{"formula": "sodium bromide (NaBr₁₁)", "sg": "P1̄, no. 2", "xc": "r²SCAN+rVV10", "average Bader charge of Na [e]": 0.87, "average Bader charge of Br [e]": -0.08}
{"formula": "PuCuRbTe₂Se", "sg": "P2₁/m, no. 11", "xc": "r²SCAN+rVV10", "rubidium electric field gradient (V_zz) [×10²¹ V/m²]": -2.26, "rubidium electric field gradient (EFG) asymmetry parameter": 0.15, "Rb quadrupolar coupling magnitude [MHz]": 7.30, "max. NQR freq. (Rb) [MHz]": 3.66, "copper electric field gradient (V_zz) [×10²¹ V/m²]": -2.26, "copper electric field gradient (EFG) asymmetry parameter": 0.55}
{"formula": "intermetallic SrAgZn₂Al", "sg": "Imm2, no. 44", "xc": "r²SCAN", "aluminum electric field gradient (V_zz) [×10²¹ V/m²]": -1.04, "aluminum electric field gradient (EFG) asymmetry parameter": 0.61, "Al quadrupolar coupling magnitude [MHz]": 3.69, "max. NQR freq. (Al) [MHz]": 1.04}
{"formula": "tungsten nitride (WN)", "sg": "Pnma, no. 62", "xc": "r²SCAN", "C_abs/V of a small sphere in water (400–700 nm) [μm²/μm³]": 12, "C_abs/V of a small sphere in water (700–1350 nm) [μm²/μm³]": 4.6}
{"formula": "intermetallic Pd₁₄AuZn", "sg": "Amm2, no. 38", "xc": "r²SCAN", "product of resistivity and electron mean free path along the least favourable axis [×10⁻¹⁶ Ω m²]": 14.0, "transport spin polarization [%]": 12}
{"formula": "yttrium beryllium iodide (Y₄BeI₅)", "sg": "C2/m, no. 12", "xc": "r²SCAN+rVV10", "closest Y–Be contact distance [Å]": 2.64, "closest Y–I contact distance [Å]": 3.08}
{"formula": "cesium mercury tin iodide (Cs₂Hg₂SnI₄)", "sg": "I4/mmm, no. 139", "xc": "r²SCAN+rVV10", "atomic volume [Å3/atom]": 40.5}
{"formula": "FrBiC₂O₆", "sg": "C2/c, no. 15", "xc": "r²SCAN", "francium electric field gradient (V_zz) [×10²¹ V/m²]": -11.8, "francium electric field gradient (EFG) asymmetry parameter": 0.16, "bismuth electric field gradient (V_zz) [×10²¹ V/m²]": 27.9, "bismuth electric field gradient (EFG) asymmetry parameter": 0.42, "Bi quadrupolar coupling magnitude [MHz]": 285, "max. NQR freq. (Bi) [MHz]": 46.7}
{"formula": "intermetallic MgAu₇", "sg": "Fm3̄m, no. 225", "xc": "r²SCAN", "imaginary part of the interband dielectric function at 3 eV": 8.9, "imaginary part of the interband dielectric function at 5 eV": 4.6}
{"formula": "cobalt palladium antimonide (Co₃PdSb₈)", "sg": "P2/m, no. 10", "xc": "r²SCAN", "CIELAB lightness L*": 78, "CIELAB a*": -1, "colour coordinate b*": -2, "CIELAB chroma C*": 2}
{"formula": "Sc₆GeTe₅", "sg": "C2/m, no. 12", "xc": "r²SCAN", "scandium 3d occupation number per atom": 1.9, "band center ε_3d − E_F of occupied Sc states [eV]": -2.66, "germanium 4s occupation number per atom": 1.4, "band center ε_4s − E_F of occupied Ge states [eV]": -9.03, "germanium 4p occupation number per atom": 3.4, "band center ε_4p − E_F of occupied Ge states [eV]": -2.51}
{"formula": "TlSbP₂S₆", "sg": "P2₁, no. 4", "xc": "r²SCAN+rVV10", "phosphorus 3p occupation number per atom": 2.9, "sulfur 3p occupation number per atom": 4.5, "VBM-referenced center of mass of the occupied S 3p partial DOS [eV]": -2.51}
{"formula": "GaCuSeS", "sg": "Cc, no. 9", "xc": "r²SCAN", "stiffness coefficient c44 [GPa]": 49.5, "stiffness coefficient c55 [GPa]": 49.3, "stiffness coefficient c66 [GPa]": 22.7, "stiffness coefficient c15 [GPa]": -1.2, "stiffness coefficient c25 [GPa]": 2.2, "stiffness coefficient c35 [GPa]": 0.6}
{"formula": "strontium nickel palladium oxide (SrNiPdO₄)", "sg": "Imma, no. 74", "xc": "r²SCAN+U", "300 K effective density of valence-band states N_V [cm^-3]": 3.2e+19, "separation of the two highest valence bands in the VBM spin channel [eV]": 0.31, "separation of the valence-band edges of the two spin channels [eV]": 1.03}
{"formula": "Ce₅O₄N", "sg": "I4/m, no. 87", "xc": "r²SCAN", "heat of formation [eV/atom]": -2.83}
{"formula": "intermetallic Mg₂AgIn₃", "sg": "Pmm2, no. 25", "xc": "r²SCAN", "imaginary part of the interband dielectric function at 3 eV": 6.6, "imaginary part of the interband dielectric function at 5 eV": 1.5}